Formula; Case; Theory; Remark; Result
layer of adsorbed C5H5 on a Rh(111) slab; slab cell with a surface area of 1.57 nm²; optB88-vdW//rev-vdW-DF2; "not checked against measurements; a forced packing, past saturation"; mean formation energy per adsorbate (3.8 per nm², against CH4(g) and H2(g)) 4.83 eV
acetylacetonate (acac) adlayer on Co/Si-terminated CoSi₂(110); 1.21 nm² cell, acac: acetylacetonate; r2SCAN+rVV10//rev-vdW-DF2; "not checked against measurements; the surface itself rearranges"; mean formation energy per adsorbate (4.1 per nm², against CH4(g), H2O(g) and H2(g)) 5.25 eV
tetragonal MoSi₂(112) slab with Si termination and a CN adsorbate layer; slab cell with a surface area of 1.24 nm²; r2SCAN+rVV10//rev-vdW-DF2; "not checked against measurements; the surface itself rearranges"; "mean formation energy per adsorbate (8.1 per nm², against CH4(g), NH3(g) and H2(g)) 3.03 eV; mean formation energy per adsorbate (9.7 per nm², against CH4(g), NH3(g) and H2(g)) 3.08 eV"
Si-terminated C54-TiSi₂(111) with an adlayer of CH₃O; slab cell with a surface area of 1.36 nm²; RPBE//rev-vdW-DF2; "not checked against measurements; the surface itself rearranges; at best metastable in rev-vdW-DF2; may be far too high, as forms that rebuild the surface were set aside"; "mean formation energy per adsorbate (12.5 per nm², against CH4(g), H2O(g) and H2(g)) 1.57 eV; mean formation energy per adsorbate (13.2 per nm², against CH4(g), H2O(g) and H2(g)) 1.78 eV"